| compound | symmetry | case | experimental value | functional | remark | result |
|---|---|---|---|---|---|---|
| (110) ordered Sc0.5In0.5N surface | P4/mmm | 4.6 Å thick | - | DFT (PBE) | - | EA 3.77 eV |
| Ga2AgLiTe4 | I-4 | K substituting for Ag (KAg), substituted fraction x = 1/4 | - | DFT (r2SCAN) | - | lattice parameter a 6.519 Å; unit-cell edge length c 11.83 Å; average of the 4 shortest interatomic distances from the doping site 3.155 Å; change in cell volume per atom 3.738 % |
| ordered Ta0.5Nb0.5N | P321 | - | - | DFT (PBEsol) | - | average volume per atom 11.2 Å3/atom |
| (110) NdB6 surface | Pm-3m | 5.8 Å thick | - | DFT (r2SCAN) | - | net magnetic moment μ 0.53 μ_B/atom |
| Sc2TaNbN4 | P-6m2 | (11-20) surface, 6.2 Å film | - | PET-OMat-S (machine-learned potential) | - | E_surf 2.52 J/m² |
| LiBeAs | P4/nmm | (100) surface, 7.5 Å film | - | hybrid DFT (HSE06) | - | ionization potential (IP) 4.47 eV |
| (0001) β-Si3N4 surface | P6_3/m | 4.4 Å thick | Si3N4 (amorphous): electron affinity = 2.1 eV | DFT (PBE) | - | EA 4.66 eV |
| (110) Cu4OSe surface | P-43m | 6.6 Å thick | - | PBEsol+D3 | - | EA 4.35 eV |
| HfTe2 | P6_3mc | nanosheet, layer count 1 | - | PBE+D3(BJ) | - | mean nearest-neighbour (NN) spacing 2.879 Å; height difference Δz between the highest and lowest atoms 3.591 Å; lattice parameter a 3.898 Å |
| 1T-TiSe2 | - | nanosheet, 2 monolayers | - | optB86b-vdW | - | workfunction 5.49 eV |
| Li4GeS2O2 | Cmcm | - | - | DFT (PBE) | - | highest Γ-point phonon frequency of the simulation cell 641.5 1/cm |
| zircon-type LuVO4 | I41/amd | - | - | DFT (r2SCAN) | doubtful | harmonic average of the effective mass of holes over crystal directions 6.673 m₀ |